Simulation summary

formula & case & functional & remark & result \\
\hline
OH-terminated amorphous Ta₂O₅ (4.7 OH nm⁻²) & pyridine adsorbed, in-plane cell area 1.27 nm² & transition-state theory on rev-vdW-DF2//r2SCAN+rVV10 & not checked against measurements; one patch of a glass that a learned potential made; the slab has a lower form & Arrhenius activation energy of molecular desorption (250 °C) 1.18 eV; log10 of the rate constant of molecular desorption in s⁻¹ (150 °C) 2.9; log10 of the rate constant of molecular desorption in s⁻¹ (250 °C) 5.6; log10 of the rate constant of molecular desorption in s⁻¹ (350 °C) 7.5; log10 of the rate constant of molecular desorption in s⁻¹ (450 °C) 8.7 \\
methylated amorphous SiO₂ with 2.8 × 10¹⁴ Si-CH₃/cm² and 1.4 × 10¹⁴ OH/cm² (SiOCH model) & bis(tert-butylimido)bis(dimethylamido)molybdenum adsorbed, in-plane cell area 1.45 nm² & transition-state theory on optB88-vdW//r2SCAN+rVV10 & not checked against measurements; one patch of a glass that a learned potential made; the slab may have a lower form & Arrhenius activation energy of molecular desorption (250 °C) 1.23 eV; log10 of the rate constant of molecular desorption in s⁻¹ (150 °C) 5.5; log10 of the rate constant of molecular desorption in s⁻¹ (250 °C) 8.3; log10 of the rate constant of molecular desorption in s⁻¹ (350 °C) 10.2; log10 of the rate constant of molecular desorption in s⁻¹ (450 °C) 11.6 \\
clean Ru(0001) surface & tetrakis(dimethylamido)hafnium adsorbed on a full inhibitor layer of diethyl sulfide (bound by Et2S → C2H5S* + C2H5*; 2.5 per nm²), in-plane cell area 1.57 nm² & transition-state theory on optB88-vdW//r2SCAN+rVV10 & not checked against measurements; with estimated vibrations & Arrhenius activation energy of molecular desorption (250 °C) 0.95 eV; log10 of the rate constant of molecular desorption in s⁻¹ (150 °C) 7.8; log10 of the rate constant of molecular desorption in s⁻¹ (250 °C) 10.0; log10 of the rate constant of molecular desorption in s⁻¹ (350 °C) 11.4 \\
amorphous HfO2 with 6.7 OH per nm² & butylphosphonic acid adsorbed, 1.19 nm² cell & transition-state theory on ωB97M-V//r2SCAN+rVV10 & not checked against measurements; one patch of a glass that a learned potential made & Arrhenius activation energy of molecular desorption (250 °C) 2.14 eV; log10 of the rate constant of molecular desorption in s⁻¹ (150 °C) -4.7; log10 of the rate constant of molecular desorption in s⁻¹ (250 °C) 0.2; log10 of the rate constant of molecular desorption in s⁻¹ (350 °C) 3.5; log10 of the rate constant of molecular desorption in s⁻¹ (450 °C) 5.9 \\
clean Co(0001) surface & HfCl4 adsorbed on a full inhibitor layer of (dimethylamino)trimethylsilane (bound by SiMe3(NMe2) → SiC5H14N* + ½ H2; 2.0 per nm²), in-plane cell area 1.47 nm² & transition-state theory on r2SCAN+rVV10 & not checked against measurements; it binds more strongly between the inhibitors; with estimated vibrations & Arrhenius activation energy of molecular desorption (250 °C) 0.52 eV; log10 of the prefactor of molecular desorption in s⁻¹ (250 °C) 16.5; log10 of the rate constant of molecular desorption in s⁻¹ (150 °C) 10.3; log10 of the rate constant of molecular desorption in s⁻¹ (250 °C) 11.5; log10 of the rate constant of molecular desorption in s⁻¹ (350 °C) 12.3 \\
bare Mo(110) & Mo(CO)6 adsorbed on a full inhibitor layer of CF3COOH (bound by CF3COOH → C2OF3* + O* + ½ H2; 3.9 per nm²), 1.54 nm² cell & transition-state theory on optB88-vdW//r2SCAN+rVV10 & not checked against measurements; with estimated vibrations & Arrhenius activation energy of molecular desorption (250 °C) 0.64 eV; log10 of the rate constant of molecular desorption in s⁻¹ (150 °C) 8.8; log10 of the rate constant of molecular desorption in s⁻¹ (250 °C) 10.2; log10 of the rate constant of molecular desorption in s⁻¹ (350 °C) 11.2 \\
Cu₂O(100) with bridging OH at an areal density of 5.6/nm², standing in for copper's native oxide & MoCl5 adsorbed on a full inhibitor layer of (dimethylamino)trimethylsilane (bound by SiMe3(NMe2) + H* → SiC3H9* + C2H7N; 2.8 per nm²), less one molecule per cell,, in-plane cell area 1.43 nm² & transition-state theory on rev-vdW-DF2//r2SCAN+rVV10 & not checked against measurements; with estimated vibrations & Arrhenius activation energy of molecular desorption (400 °C) 1.51 eV; log10 of the rate constant of molecular desorption in s⁻¹ (250 °C) 2.1; log10 of the rate constant of molecular desorption in s⁻¹ (400 °C) 5.3; log10 of the rate constant of molecular desorption in s⁻¹ (550 °C) 7.4 \\
monoclinic ZrO₂(-111), hydroxylated (4.5 bridging OH per nm²) & HfCl4 adsorbed on a full inhibitor layer of ethanol (bound by EtOH + OH* → C2H5O* + H2O; 4.5 per nm²), less one molecule per cell,, in-plane cell area 1.33 nm² & transition-state theory on optB88-vdW//r2SCAN+rVV10 & not checked against measurements; with estimated vibrations & Arrhenius activation energy of molecular desorption (250 °C) 2.51 eV; log10 of the rate constant of molecular desorption in s⁻¹ (150 °C) -12.6; log10 of the rate constant of molecular desorption in s⁻¹ (250 °C) -6.9; log10 of the rate constant of molecular desorption in s⁻¹ (350 °C) -3.0 \\
OH-terminated amorphous Al₂O₃ (7.2 OH nm⁻²) & MoO2Cl2 adsorbed on a full inhibitor layer of methanesulfonic acid (bound by MeSO3H + OH* → CH3SO3* + H2O; 3.6 per nm²), less one molecule per cell,, in-plane cell area 1.11 nm² & transition-state theory on optB88-vdW//r2SCAN+rVV10 & not checked against measurements; one patch of a glass that a learned potential made; the slab has a lower form; with estimated vibrations & Arrhenius activation energy of molecular desorption (400 °C) 1.28 eV; log10 of the rate constant of molecular desorption in s⁻¹ (250 °C) 5.3; log10 of the rate constant of molecular desorption in s⁻¹ (400 °C) 8.0; log10 of the rate constant of molecular desorption in s⁻¹ (550 °C) 9.8 \\
amorphous Si3N4 with 4.3 NH2 and 4.3 NH per nm² & HCOOH adsorbed, 1.16 nm² cell & transition-state theory on r2SCAN+rVV10 & not checked against measurements; one patch of a glass that a learned potential made; the slab has a lower form & Arrhenius activation energy of molecular desorption (250 °C) 0.96 eV; log10 of the prefactor of molecular desorption in s⁻¹ (250 °C) 17.5; log10 of the rate constant of molecular desorption in s⁻¹ (150 °C) 6.1; log10 of the rate constant of molecular desorption in s⁻¹ (250 °C) 8.3; log10 of the rate constant of molecular desorption in s⁻¹ (350 °C) 9.7; log10 of the rate constant of molecular desorption in s⁻¹ (450 °C) 10.8 \\
AlN(0001) with 0.75 ML NH₂ and 0.25 ML NH₃ on the surface Al atoms, after the reaction N-H* + MoO₂Cl₂ → N-MoO₂Cl* + HCl & H2 adsorbed, in-plane cell area 1.00 nm² & transition-state theory on optB88-vdW//r2SCAN+rVV10 & not checked against measurements; the polar slab has an unscreened field; the precursor's own reaction is doubtful; the reference surface relaxed to a lower form & Arrhenius activation energy of molecular desorption (250 °C) 0.03 eV; log10 of the rate constant of molecular desorption in s⁻¹ (150 °C) 12.3; log10 of the rate constant of molecular desorption in s⁻¹ (250 °C) 12.3; log10 of the rate constant of molecular desorption in s⁻¹ (350 °C) 12.4; log10 of the rate constant of molecular desorption in s⁻¹ (450 °C) 12.4 \\
bare (100) face of TiN & TiI4 adsorbed, in-plane cell area 1.16 nm² & transition-state theory on optB88-vdW//r2SCAN+rVV10 & not checked against measurements & Arrhenius activation energy of molecular desorption (250 °C) 3.90 eV; log10 of the rate constant of molecular desorption in s⁻¹ (150 °C) -28.0; log10 of the rate constant of molecular desorption in s⁻¹ (250 °C) -19.1; log10 of the rate constant of molecular desorption in s⁻¹ (350 °C) -13.1; log10 of the rate constant of molecular desorption in s⁻¹ (450 °C) -8.8 \\